Relaxed structures from a DFT study of these cases, among others:
- the reaction N(surface) + 3 HCl(g) → 3 Cl(surface) + NH3(g) on initially bare β-Si3N4(10-10), after replacing 0.8 N per nm² by 3 Cl each
- the reaction N(surface) + 3/2 Cl2(g) → 3 Cl(surface) + 1/2 N2(g) on initially bare β-Si3N4(10-10), after replacing 0.8 N per nm² by 3 Cl each
- the reaction N(surface) + 3 HCl(g) → 3 Cl(surface) + NH3(g) on initially bare β-Si3N4(10-10), after replacing 1.5 N per nm² by 3 Cl each
- the reaction N(surface) + 3/2 Cl2(g) → 3 Cl(surface) + 1/2 N2(g) on initially bare β-Si3N4(10-10), after replacing 1.5 N per nm² by 3 Cl each
- the removal of one surface atom as SiCl4(g) on initially bare β-Si3N4(10-10), after replacing 1.5 N per nm² by 3 Cl each
- the reaction N(surface) + 3 HCl(g) → 3 Cl(surface) + NH3(g) on initially bare β-Si3N4(10-10), after replacing 2.3 N per nm² by 3 Cl each
- the reaction N(surface) + 3/2 Cl2(g) → 3 Cl(surface) + 1/2 N2(g) on initially bare β-Si3N4(10-10), after replacing 2.3 N per nm² by 3 Cl each
- the removal of one surface atom as SiCl4(g) on initially bare β-Si3N4(10-10), after replacing 2.3 N per nm² by 3 Cl each

They can include metastable forms and reference structures, such as a clean host or a free molecule. Learned potentials proposed many of the starting structures, and made any amorphous part.

The surface at one coverage (Cl3H12N47Si36), relaxed in r2SCAN+rVV10 with the first 48 atoms held:
98
Lattice="11.5584 0 0 -1.5723 11.451 0 0 0 26" pbc="T T F"
H 10.957 0.417 2
H 8.768 2.325 2
H 6.58 4.234 2
H 4.391 6.142 2
H 2.203 8.051 2
H 0.014 9.96 2
H 4.838 0.961 3.159
H 2.649 2.869 3.159
H 0.461 4.778 3.159
H 9.831 6.686 3.159
H 7.642 8.595 3.159
H 5.454 10.504 3.159
Si 10.872 0.317 3.477
Si 8.683 2.225 3.477
Si 6.495 4.134 3.477
Si 4.306 6.042 3.477
Si 2.118 7.951 3.477
Si -0.071 9.859 3.477
N 5.232 0.477 3.955
N 9.247 0.663 3.975
N 3.044 2.386 3.955
N 7.058 2.571 3.975
N 0.855 4.294 3.955
N 4.87 4.48 3.975
N 10.225 6.203 3.955
N 2.681 6.388 3.975
N 8.037 8.111 3.955
N 0.493 8.297 3.975
N 5.848 10.02 3.955
N 9.863 10.205 3.975
N 0.355 1.511 4.179
N 9.725 3.42 4.179
N 7.536 5.328 4.179
N 5.348 7.237 4.179
N 3.159 9.145 4.179
N 0.971 11.054 4.179
Si 1.998 1.187 4.629
Si -0.191 3.095 4.629
Si 9.18 5.003 4.629
Si 6.991 6.912 4.629
Si 4.803 8.82 4.629
Si 2.614 10.729 4.629
Si 6.138 1.516 4.997
Si 3.95 3.425 4.997
Si 1.761 5.333 4.997
Si -0.427 7.242 4.997
Si 8.943 9.15 4.997
Si 6.754 11.059 4.997
N 7.262 0.597 5.923
N 5.055 2.505 5.925
N 2.907 4.438 5.945
N 0.69 6.332 5.941
N 10.055 8.217 5.931
N 7.881 10.157 5.952
N 0.003 3.217 6.344
N 7.141 7.09 6.345
N 2.639 10.742 6.321
N 2.132 1.229 6.377
N 4.882 8.964 6.399
N 9.133 4.95 6.458
Si 3.314 0.369 7.31
Si 1.131 2.317 7.343
Si 6.085 8.073 7.345
Si 3.817 10.008 7.31
Si 10.571 4.208 7.37
Si 8.36 6.368 7.366
Si 7.323 0.797 7.643
Si 5.228 2.607 7.651
Si 2.971 4.385 7.718
Si 0.697 6.36 7.714
Si 10.042 8.155 7.68
Si 7.837 10.167 7.724
Si 8.057 3.743 7.849
N 6.94 2.479 7.913
N 4.682 4.16 8.148
N 2.398 6.044 8.136
N 5.868 0.002 8.236
N 8.899 0.342 8.166
N 4.669 1.038 8.244
N 0.045 1.152 8.199
N 9.549 3.079 8.228
N 5.085 6.897 8.223
Si 3.476 7.284 8.228
N 0.165 7.981 8.154
N 9.549 9.807 8.154
Si -0.92 11.063 8.218
N 7.388 5.228 8.349
N 2.885 8.854 8.304
N 0.723 10.748 8.311
N 2.129 3.131 8.355
N -0.36 5.314 8.374
N 6.887 9.019 8.405
Si 9.994 1.524 8.772
Si 5.71 5.381 8.803
Si 1.225 9.151 8.809
Cl 10.028 1.441 10.806
Cl 5.575 5.366 10.835
Cl 1.189 9.079 10.843

The surface at one coverage (Cl6H12N46Si36), relaxed in r2SCAN+rVV10 with the first 48 atoms held:
100
Lattice="11.5584 0 0 -1.5723 11.451 0 0 0 26" pbc="T T F"
H 10.957 0.417 2
H 8.768 2.325 2
H 6.58 4.234 2
H 4.391 6.142 2
H 2.203 8.051 2
H 0.014 9.96 2
H 4.838 0.961 3.159
H 2.649 2.869 3.159
H 0.461 4.778 3.159
H 9.831 6.686 3.159
H 7.642 8.595 3.159
H 5.454 10.504 3.159
Si 10.872 0.317 3.477
Si 8.683 2.225 3.477
Si 6.495 4.134 3.477
Si 4.306 6.042 3.477
Si 2.118 7.951 3.477
Si -0.071 9.859 3.477
N 5.232 0.477 3.955
N 9.247 0.663 3.975
N 3.044 2.386 3.955
N 7.058 2.571 3.975
N 0.855 4.294 3.955
N 4.87 4.48 3.975
N 10.225 6.203 3.955
N 2.681 6.388 3.975
N 8.037 8.111 3.955
N 0.493 8.297 3.975
N 5.848 10.02 3.955
N 9.863 10.205 3.975
N 0.355 1.511 4.179
N 9.725 3.42 4.179
N 7.536 5.328 4.179
N 5.348 7.237 4.179
N 3.159 9.145 4.179
N 0.971 11.054 4.179
Si 1.998 1.187 4.629
Si -0.191 3.095 4.629
Si 9.18 5.003 4.629
Si 6.991 6.912 4.629
Si 4.803 8.82 4.629
Si 2.614 10.729 4.629
Si 6.138 1.516 4.997
Si 3.95 3.425 4.997
Si 1.761 5.333 4.997
Si -0.427 7.242 4.997
Si 8.943 9.15 4.997
Si 6.754 11.059 4.997
N 7.267 0.617 5.923
N 2.897 4.429 5.924
N 0.702 6.343 5.923
N 7.89 10.154 5.924
N 5.049 2.486 5.966
N 10.042 8.211 5.966
N 2.11 1.265 6.366
N -0.122 3.149 6.374
N 9.267 5.101 6.366
N 7.103 6.991 6.366
N 4.871 8.875 6.374
N 2.702 10.826 6.366
Si 3.103 0.22 7.249
Si 8.096 5.946 7.249
Si 1.138 2.38 7.359
Si 10.502 4.294 7.361
Si 6.131 8.106 7.359
Si 3.937 10.02 7.36
Si 5.311 2.777 7.622
Si 10.304 8.503 7.622
Si 7.304 0.655 7.689
Si 2.939 4.461 7.689
Si 0.739 6.38 7.688
Si 7.932 10.187 7.689
N 9.016 0.395 8.068
N 6.869 2.323 8.097
N 4.652 4.258 8.099
N 2.45 6.12 8.068
N 0.304 8.048 8.097
N 9.645 9.983 8.099
Si 10.1 1.626 8.153
Si 3.535 7.352 8.153
N 0.147 1.236 8.284
N 9.496 3.163 8.284
N 5.14 6.961 8.283
N 2.93 8.888 8.283
N 2.015 3.309 8.35
N 7.27 5.007 8.427
N -0.262 5.296 8.351
N 7.009 9.035 8.35
N 0.705 10.732 8.427
N 4.731 11.022 8.351
Cl 4.118 1.395 8.798
Cl 9.111 7.12 8.798
Si 7.904 3.443 8.858
Si 5.634 5.425 8.86
Si 1.339 9.168 8.858
Si -0.931 11.15 8.86
Cl 7.932 3.16 10.871
Cl 5.358 5.415 10.873
Cl 1.37 8.885 10.87
Cl -1.206 11.138 10.874

The surface at one coverage (Cl9H12N45Si36), relaxed in r2SCAN+rVV10 with the first 48 atoms held:
102
Lattice="11.5584 0 0 -1.5723 11.451 0 0 0 26" pbc="T T F"
H 10.957 0.417 2
H 8.768 2.325 2
H 6.58 4.234 2
H 4.391 6.142 2
H 2.203 8.051 2
H 0.014 9.96 2
H 4.838 0.961 3.159
H 2.649 2.869 3.159
H 0.461 4.778 3.159
H 9.831 6.686 3.159
H 7.642 8.595 3.159
H 5.454 10.504 3.159
Si 10.872 0.317 3.477
Si 8.683 2.225 3.477
Si 6.495 4.134 3.477
Si 4.306 6.042 3.477
Si 2.118 7.951 3.477
Si -0.071 9.859 3.477
N 5.232 0.477 3.955
N 9.247 0.663 3.975
N 3.044 2.386 3.955
N 7.058 2.571 3.975
N 0.855 4.294 3.955
N 4.87 4.48 3.975
N 10.225 6.203 3.955
N 2.681 6.388 3.975
N 8.037 8.111 3.955
N 0.493 8.297 3.975
N 5.848 10.02 3.955
N 9.863 10.205 3.975
N 0.355 1.511 4.179
N 9.725 3.42 4.179
N 7.536 5.328 4.179
N 5.348 7.237 4.179
N 3.159 9.145 4.179
N 0.971 11.054 4.179
Si 1.998 1.187 4.629
Si -0.191 3.095 4.629
Si 9.18 5.003 4.629
Si 6.991 6.912 4.629
Si 4.803 8.82 4.629
Si 2.614 10.729 4.629
Si 6.138 1.516 4.997
Si 3.95 3.425 4.997
Si 1.761 5.333 4.997
Si -0.427 7.242 4.997
Si 8.943 9.15 4.997
Si 6.754 11.059 4.997
N 5.097 2.528 5.913
N 0.72 6.345 5.913
N 7.902 10.162 5.913
N 7.222 0.575 5.96
N 2.845 4.392 5.96
N 10.027 8.209 5.96
N 2.094 1.26 6.372
N -0.096 3.175 6.367
N 9.275 5.077 6.372
N 7.086 6.992 6.368
N 4.898 8.894 6.372
N 2.709 10.809 6.367
Si 0.923 2.137 7.229
Si 8.104 5.953 7.229
Si 3.728 9.771 7.229
Si 3.293 0.426 7.405
Si 10.475 4.243 7.405
Si 6.098 8.06 7.405
Si 7.502 0.889 7.611
Si 3.125 4.706 7.611
Si 10.306 8.523 7.612
Si 5.156 2.586 7.678
Si 0.779 6.403 7.678
Si 7.96 10.22 7.678
N 9.07 0.43 7.995
N 4.693 4.248 7.995
N 0.316 8.064 7.995
N 6.866 2.365 8.158
N 2.489 6.182 8.158
N 9.67 9.999 8.159
N 4.184 1.444 8.307
N -0.193 5.261 8.307
N 6.989 9.078 8.307
N 0.102 1.219 8.39
N 9.515 3.138 8.384
N 7.284 5.037 8.391
N 5.138 6.955 8.385
N 2.907 8.854 8.391
N 0.762 10.772 8.384
Si 10.034 1.566 8.829
Cl 1.953 3.306 8.782
Si 5.657 5.383 8.83
Cl 9.134 7.123 8.782
Si 1.279 9.2 8.829
Cl 4.757 10.94 8.782
Si 7.921 3.518 8.908
Si 3.544 7.335 8.908
Si -0.833 11.152 8.908
Cl 9.659 1.12 10.778
Cl 5.282 4.938 10.779
Cl 0.904 8.756 10.778
Cl 7.999 3.643 10.938
Cl 3.62 7.46 10.938
Cl -0.752 11.281 10.938

The surface at one coverage (Cl9H12N45Si36), relaxed in r2SCAN+rVV10 with the first 48 atoms held:
102
Lattice="11.5584 0 0 -1.5723 11.451 0 0 0 26" pbc="T T F"
H 10.957 0.417 2
H 8.768 2.325 2
H 6.58 4.234 2
H 4.391 6.142 2
H 2.203 8.051 2
H 0.014 9.96 2
H 4.838 0.961 3.159
H 2.649 2.869 3.159
H 0.461 4.778 3.159
H 9.831 6.686 3.159
H 7.642 8.595 3.159
H 5.454 10.504 3.159
Si 10.872 0.317 3.477
Si 8.683 2.225 3.477
Si 6.495 4.134 3.477
Si 4.306 6.042 3.477
Si 2.118 7.951 3.477
Si -0.071 9.859 3.477
N 5.232 0.477 3.955
N 9.247 0.663 3.975
N 3.044 2.386 3.955
N 7.058 2.571 3.975
N 0.855 4.294 3.955
N 4.87 4.48 3.975
N 10.225 6.203 3.955
N 2.681 6.388 3.975
N 8.037 8.111 3.955
N 0.493 8.297 3.975
N 5.848 10.02 3.955
N 9.863 10.205 3.975
N 0.355 1.511 4.179
N 9.725 3.42 4.179
N 7.536 5.328 4.179
N 5.348 7.237 4.179
N 3.159 9.145 4.179
N 0.971 11.054 4.179
Si 1.998 1.187 4.629
Si -0.191 3.095 4.629
Si 9.18 5.003 4.629
Si 6.991 6.912 4.629
Si 4.803 8.82 4.629
Si 2.614 10.729 4.629
Si 6.138 1.516 4.997
Si 3.95 3.425 4.997
Si 1.761 5.333 4.997
Si -0.427 7.242 4.997
Si 8.943 9.15 4.997
Si 6.754 11.059 4.997
N 5.063 2.487 5.936
N 10.015 8.187 5.898
N 7.213 0.542 5.979
N 2.817 4.348 5.993
N 0.769 6.444 5.99
N 7.975 10.257 5.974
N 2.054 1.171 6.295
N -0.05 3.277 6.352
N 9.251 5.054 6.351
N 7.055 6.96 6.354
N 4.964 8.927 6.365
N 2.634 10.709 6.353
Si 3.548 9.51 7.138
Si 0.849 2.041 7.196
Si 3.162 0.272 7.261
Si 10.302 4.096 7.296
Si 5.948 7.83 7.316
Si 8.175 6.03 7.368
Si 8.688 10.92 7.449
Si 1.272 7.173 7.52
Si 7.389 0.69 7.675
N 11.164 0.975 7.676
Si 5.082 2.536 7.673
Si 9.955 8.123 7.657
N 2.681 8.241 7.734
Si 2.746 4.279 7.782
N 0.09 8.25 8.137
N 9.72 9.792 8.145
N 6.69 2.147 8.189
N 9.297 3.005 8.19
N 4.431 4.015 8.234
N 4.97 6.712 8.184
N 8.886 0.259 8.293
N 4.063 1.339 8.255
N 7.134 4.876 8.256
N 2.266 5.872 8.298
N 9.042 6.979 8.349
N 1.826 2.828 8.411
N 0.653 11.271 8.646
Si 9.965 1.544 8.742
Si 7.749 3.383 8.792
Si 5.538 5.22 8.774
Si 3.409 7.069 8.752
Cl 4.414 10.673 8.769
Cl -0.393 5.024 8.9
Cl 6.817 8.808 8.88
Si -0.269 9.828 8.895
Si 2.668 1.491 9.241
Cl 10.669 1.484 10.643
Cl 3.275 7.78 10.653
Cl 7.805 3.145 10.818
Cl 5.372 5.256 10.813
Cl -0.371 9.604 10.919
Cl 2.83 1.713 11.222

The surface at one coverage (Cl12H12N44Si36), relaxed in r2SCAN+rVV10 with the first 48 atoms held:
104
Lattice="11.5584 0 0 -1.5723 11.451 0 0 0 26" pbc="T T F"
H 10.957 0.417 2
H 8.768 2.325 2
H 6.58 4.234 2
H 4.391 6.142 2
H 2.203 8.051 2
H 0.014 9.96 2
H 4.838 0.961 3.159
H 2.649 2.869 3.159
H 0.461 4.778 3.159
H 9.831 6.686 3.159
H 7.642 8.595 3.159
H 5.454 10.504 3.159
Si 10.872 0.317 3.477
Si 8.683 2.225 3.477
Si 6.495 4.134 3.477
Si 4.306 6.042 3.477
Si 2.118 7.951 3.477
Si -0.071 9.859 3.477
N 5.232 0.477 3.955
N 9.247 0.663 3.975
N 3.044 2.386 3.955
N 7.058 2.571 3.975
N 0.855 4.294 3.955
N 4.87 4.48 3.975
N 10.225 6.203 3.955
N 2.681 6.388 3.975
N 8.037 8.111 3.955
N 0.493 8.297 3.975
N 5.848 10.02 3.955
N 9.863 10.205 3.975
N 0.355 1.511 4.179
N 9.725 3.42 4.179
N 7.536 5.328 4.179
N 5.348 7.237 4.179
N 3.159 9.145 4.179
N 0.971 11.054 4.179
Si 1.998 1.187 4.629
Si -0.191 3.095 4.629
Si 9.18 5.003 4.629
Si 6.991 6.912 4.629
Si 4.803 8.82 4.629
Si 2.614 10.729 4.629
Si 6.138 1.516 4.997
Si 3.95 3.425 4.997
Si 1.761 5.333 4.997
Si -0.427 7.242 4.997
Si 8.943 9.15 4.997
Si 6.754 11.059 4.997
N 4.944 2.369 5.919
N 2.784 4.305 5.931
N 7.128 0.459 5.967
N 0.549 6.157 5.96
N 9.951 8.098 5.954
N 7.742 9.991 5.98
N 0.146 3.374 6.311
N 9.462 5.319 6.304
N 7.331 7.236 6.343
N 2.309 1.553 6.366
N 5.11 9.157 6.355
N 2.907 11.07 6.351
Si 3.953 1.22 6.83
Si 1.784 3.16 6.834
Si -0.483 4.924 6.763
Si 8.974 6.906 6.841
Si 6.746 8.791 6.865
Si 4.545 10.746 6.859
Cl 6.595 4.399 7.659
N -0.506 4.839 8.418
N 4.178 1.534 8.496
N 2.054 3.608 8.521
N 9.161 7.011 8.567
N 6.723 8.707 8.614
N 4.597 10.806 8.602
Cl 3.877 7.814 9.248
Cl 8.623 1.342 9.32
Si 3.467 2.955 9.296
Si 5.243 9.342 9.338
Si 0.87 4.573 9.437
Si 10.383 6.075 9.435
Si 5.106 0.446 9.534
Si 7.76 7.576 9.505
Si 6.282 4.645 9.653
N 4.736 3.975 9.999
N 0.447 6.164 10.201
N 7.035 6.151 10.198
Cl 2.221 10.657 10.491
Cl 0.495 0.786 10.708
N 5.827 1.504 10.729
N 7.354 3.764 10.716
Si 7.463 2.066 10.831
N 3.09 2.391 10.907
N 9.741 5.441 10.933
N 0.674 3.82 10.999
Cl 8.636 8.607 11.047
Si 4.72 2.772 11.315
Si 8.095 5.219 11.286
Cl 5.542 9.751 11.302
Si 1.485 2.387 11.5
Si -0.176 5.254 11.553
Cl 8.376 1.589 12.583
Cl 5.048 3.302 13.218
Cl 7.798 5.544 13.263
Cl 1.472 2.241 13.522
Cl 0.032 5.678 13.502

The surface at one coverage (Cl18H12N42Si36), relaxed in r2SCAN+rVV10 with the first 48 atoms held:
108
Lattice="11.5584 0 0 -1.5723 11.451 0 0 0 26" pbc="T T F"
H 10.957 0.417 2
H 8.768 2.325 2
H 6.58 4.234 2
H 4.391 6.142 2
H 2.203 8.051 2
H 0.014 9.96 2
H 4.838 0.961 3.159
H 2.649 2.869 3.159
H 0.461 4.778 3.159
H 9.831 6.686 3.159
H 7.642 8.595 3.159
H 5.454 10.504 3.159
Si 10.872 0.317 3.477
Si 8.683 2.225 3.477
Si 6.495 4.134 3.477
Si 4.306 6.042 3.477
Si 2.118 7.951 3.477
Si -0.071 9.859 3.477
N 5.232 0.477 3.955
N 9.247 0.663 3.975
N 3.044 2.386 3.955
N 7.058 2.571 3.975
N 0.855 4.294 3.955
N 4.87 4.48 3.975
N 10.225 6.203 3.955
N 2.681 6.388 3.975
N 8.037 8.111 3.955
N 0.493 8.297 3.975
N 5.848 10.02 3.955
N 9.863 10.205 3.975
N 0.355 1.511 4.179
N 9.725 3.42 4.179
N 7.536 5.328 4.179
N 5.348 7.237 4.179
N 3.159 9.145 4.179
N 0.971 11.054 4.179
Si 1.998 1.187 4.629
Si -0.191 3.095 4.629
Si 9.18 5.003 4.629
Si 6.991 6.912 4.629
Si 4.803 8.82 4.629
Si 2.614 10.729 4.629
Si 6.138 1.516 4.997
Si 3.95 3.425 4.997
Si 1.761 5.333 4.997
Si -0.427 7.242 4.997
Si 8.943 9.15 4.997
Si 6.754 11.059 4.997
N 7.129 0.453 5.944
N 4.949 2.37 5.933
N 2.752 4.271 5.945
N 9.945 8.1 5.942
N 0.566 6.182 5.952
N 7.749 9.998 5.951
N 2.312 1.507 6.349
N 0.111 3.411 6.344
N 9.484 5.336 6.348
N 7.31 7.233 6.347
N 5.104 9.136 6.345
N 2.918 11.056 6.349
Si 3.956 1.198 6.829
Si 1.753 3.096 6.821
Si -0.435 5 6.826
Si 8.952 6.927 6.84
Si 6.747 8.817 6.826
Si 4.563 10.725 6.821
N 4.212 1.483 8.524
N 1.899 3.256 8.531
N -0.298 5.125 8.532
N 9.189 7.19 8.544
N 6.861 8.96 8.533
N 4.715 10.887 8.531
Cl 7.187 2.301 8.819
Cl 4.61 4.545 8.815
Si 5.723 0.929 9.211
Si 3.455 2.904 9.211
Si 10.61 6.521 9.332
Si 8.333 8.507 9.331
Si 0.515 3.847 9.4
Cl 0.556 7.902 9.398
Si 5.485 9.595 9.4
Cl 9.495 10.186 9.393
Cl 10.753 2.305 9.621
Cl 4.135 8.079 9.619
N 5.527 0.742 10.908
N 3.299 2.685 10.908
N 10.163 6.093 10.939
N 7.971 8.007 10.939
N 0.967 4.433 10.966
N 6.005 10.122 10.965
Cl 7.291 5.017 11.119
Si 8.591 6.505 11.568
Si 6.87 0.043 11.788
Si 4.237 1.511 11.799
Si 2.423 3.92 11.788
Si -0.26 5.23 11.934
Si 6.961 9.015 11.933
Cl 8.278 1.471 12.04
Cl 3.645 5.51 12.04
Cl 2.971 0.06 12.443
Cl 10.274 3.825 12.982
Cl 5.709 7.808 12.981
Cl 0.638 6.523 13.211
Cl 8.12 10.08 13.211
Cl 5.111 2.514 13.342
Cl 1.9 3.195 13.611
Cl 8.757 6.696 13.584
Cl 4.65 10.878 13.61
